Computed values

NbSi2 [P6222], Pt in solid solution, chemical potentials bounded by the elemental phases or spontaneous vacancy formation, competing compounds not considered
functional: RPBE on r²SCAN geometries
remark: the same calculation in r2SCAN missed its lab check
Nb-rich equilibrium activation enthalpy of diffusion via V_Si, with its most stable site as the zero of energy: 2.03 eV
equilibrium activation energy for diffusion by the Si vacancy mechanism, relative to its most stable site (Si-rich limit): 3.46 eV

RuSi [Pm-3m], Os in solid solution, chemical potentials bounded by the elemental phases or spontaneous vacancy formation, competing compounds not considered
functional: PBEsol on r²SCAN geometries
remark: the same calculation in r2SCAN missed its lab check; may not be converged with the cell's size; this route is in doubt
Ru-rich equilibrium activation enthalpy of diffusion via V_Si, with its most stable site as the zero of energy: 4.57 eV
equilibrium activation energy for diffusion by the Si vacancy mechanism, relative to its most stable site (Si-rich limit): 7.33 eV

WSi2 [I4/mmm], dissolved Ga, rich limits set by the pure elements or spontaneous vacancies, ignoring other compounds
functional: RPBE on r²SCAN geometries
remark: the same calculation in r2SCAN missed its lab check; may not be converged with the cell's size; this route is in doubt
W-rich equilibrium activation enthalpy of diffusion via V_Si, with its most stable site as the zero of energy: 2.12 eV
equilibrium activation energy for diffusion by the Si vacancy mechanism, relative to its most stable site (Si-rich limit): 2.57 eV